Simulation summary

NaLi2YBi2 in P-3m1 by hybrid DFT (HSE06) => calculated smallest direct band-gap energy E_g,dir 1.00 eV, calculated band-gap energy (incl. SOC) 0.00 eV
Cs3(B12H12)I in R-3m by hybrid DFT (HSE06) => calculated smallest direct band-gap energy E_g,dir 5.69 eV, calculated band-gap energy (incl. SOC) 5.41 eV, calculated lowest direct energy gap with spin–orbit effects 5.41 eV
BaVWO6 in C2 by hybrid DFT (HSE06) => calculated smallest direct band-gap energy E_g,dir 2.94 eV, calculated band-gap energy (incl. SOC) 2.79 eV
Fr2EuH4 in I4/mmm by hybrid DFT (HSE06) => calculated smallest direct band-gap energy E_g,dir 1.84 eV
K3BSe3 in C2/c by hybrid DFT (HSE06) => calculated smallest direct band-gap energy E_g,dir 3.23 eV, calculated band-gap energy (incl. SOC) 3.14 eV
C20H20Br2CuN4O4 in P-1 by hybrid DFT (HSE06) => calculated smallest direct band-gap energy E_g,dir 3.17 eV
KCdSb in P4/nmm by hybrid DFT (HSE06) => calculated smallest direct band-gap energy E_g,dir 0.37 eV, calculated band-gap energy (incl. SOC) 0.15 eV, calculated lowest direct energy gap with spin–orbit effects 0.15 eV
Ba3MgGe2O8 in P-3m1 by GW (G0W0 from r²SCAN) => calculated smallest direct band-gap energy E_g,dir 6.91 eV, renormalisation factor Z at the valence-band maximum 0.77, spectral weight of the quasiparticle peak at the CBM 0.84, calculated band-gap energy (incl. SOC) 6.76 eV, calculated lowest direct energy gap with spin–orbit effects 6.87 eV
Tl3Sm2TbS6 in C2/m by hybrid DFT (HSE06) (remark: 4f levels left out) => calculated smallest direct band-gap energy E_g,dir 2.66 eV, calculated band-gap energy (incl. SOC) 2.20 eV, calculated lowest direct energy gap with spin–orbit effects 2.47 eV
C11H14O3 in P1 by hybrid DFT (HSE06) => calculated smallest direct band-gap energy E_g,dir 5.70 eV, calculated band-gap energy (incl. SOC) 5.67 eV
zinc oxysulfate in P2_1/m by hybrid DFT (HSE06) => calculated smallest direct band-gap energy E_g,dir 5.62 eV, calculated band-gap energy (incl. SOC) 5.62 eV
CaLaAuSe3 in P2_1/m by hybrid DFT (HSE06) => calculated smallest direct band-gap energy E_g,dir 0.56 eV, calculated band-gap energy (incl. SOC) 0.52 eV, calculated lowest direct energy gap with spin–orbit effects 0.52 eV